Simulation summary

Compound; Space group; Method; Remark; Formation energy [eV per atom]
B20-type MnGe; -; HSE; doubtful: it includes the strain energy of another functional's geometry; 0.3
SrPtGe2; No. 166; r²SCAN; -; -0.8
NbIrCuAl5; No. 156; PET-OMat-S (machine-learned potential); -; -0.4
PbSnZnSe3; No. 11; GGA-PBEsol; -; -0.5
PbSnSTe; No. 123; PET-MAD-S 1.6 (machine-learned potential); -; -0.4
Fe5GaSn2; No. 139; GGA-PBEsol; -; 0.1
TaMo3S8; Imm2; r²SCAN-L; doubtful: it includes the strain energy of another functional's geometry; -1.0
V7Zn; I4/mmm; HSE; -; 0.0
NbVSe4; No. 6; r²SCAN+D3(BJ); -; -0.9
Pt5Au3; No. 166; MACE-MPA-0 (machine-learned potential); -; 0.0
BaBiSe2F; No. 129; SevenNet-l3i5 (machine-learned potential); -; -1.8
Mo2ZnC; No. 166; RPA@r²SCAN; -; 0.0
Pt3CuAl2; No. 156; GGA-PBEsol; -; -0.5
W2FeB2; No. 127; LAK; doubtful; -0.3
V2Cr2C3; No. 12; PET-OMat-S (machine-learned potential); -; -0.3
In3Se; No. 139; PBEsol+SOC; doubtful: it includes the strain energy of another functional's geometry; -0.1
Pb2ZrTiO6; P4/mmm; rSCAN; -; -2.6
Hf2Ti2BiSb; I4mm; RPA@r²SCAN; -; -0.4
MgBi2O6; No. 12; GGA-PBEsol; -; -1.2
ordered Ba0.5Sr0.5Cd; No. 160; r²SCAN; -; -0.3
PdNi6Co2In3; No. 156; GGA-PBEsol; -; 0.0
SnPt3Se8; No. 164; rev-vdW-DF2; -; -0.4
InGa5P2Sb4; No. 156; PET-MAD-S 1.6+D3(BJ) (machine-learned potential); -; -0.2
TiVO4; I-4m2; r²SCAN; -; -3.0
Sc2MnIr2NiAl2; No. 115; r²SCAN; doubtful; -0.8
C10H12Sb2O4; No. 2; rVV10; -; -0.2
Ta3Co2Ga3; No. 189; PET-OMat-S (machine-learned potential); -; -0.2
Sr2MgO2I2; No. 12; MACE-MPA-0 (machine-learned potential); -; -2.3
MoCr2AlC2; No. 194; AM05; doubtful: it includes the strain energy of another functional's geometry; -0.1
Ba3Sr2CaO6; No. 5; r²SCAN; -; -2.9
CoPS; No. 14; r²SCAN; -; -0.6
Pt3TeS3Se2; No. 156; optB88-vdW; doubtful: it includes the strain energy of another functional's geometry; -0.4